Simulation summary

Crystal, Space group, Theory, Bulk modulus [GPa]
monoclinic SrGeTa₂O₈, "C2/m, No. 12", CHGNet 0.3.0 (machine-learned potential), 41
trigonal Ge₃S₂Te, "P3̄m1, No. 164", PET-MAD-S 1.6 (machine-learned potential), 59